{"compound": "ZrTiGe2O8", "space_group": "Cm", "system": "neutral Ge-site vacancy (V_Ge) (6-fold site), 36-atom cell", "method": "PBEsol", "remark": "doubtful", "largest on-site spin moment [μ_B]": 0.942}
{"compound": "(11-20)-oriented NaMgCuF6 surface", "space_group": "P312", "system": "7.7 Å film", "method": "r²SCAN+rVV10", "remark": "doubtful: the run may have ended in a false, metastable or unconverged electronic or spin state", "largest on-site spin moment [μ_B]": 1.225}
{"compound": "CoC6N6H3", "space_group": "P-31m", "system": "neutral N self-interstitial (N_i), 32-atom cell", "method": "r2SCAN", "remark": "doubtful", "largest on-site spin moment [μ_B]": 2.724}
{"compound": "Cs3MnI5", "space_group": "I4/mcm", "method": "AM05", "largest on-site spin moment [μ_B]": 4.255}
{"compound": "CuSO4", "space_group": "P2_1/m", "system": "two-dimensional structure, 1 layer", "method": "optB86b-vdW+SOC", "remark": "not the ground state", "largest on-site spin moment [μ_B]": 0.581, "largest single-atom μ_orb (magnitude) [μ_B]": 0.071}
{"compound": "(110)-oriented RhCoZnAl surface", "space_group": "F-43m", "system": "6.2 Å film", "method": "PBEsol", "largest on-site spin moment [μ_B]": 0.712}
{"compound": "Rb3MnH5", "space_group": "I4/mcm", "method": "r2SCAN", "remark": "not the ground state", "largest on-site spin moment [μ_B]": 3.680}
{"compound": "CaRh2O6", "space_group": "P-31m", "method": "HSEsol", "largest on-site spin moment [μ_B]": 0.853}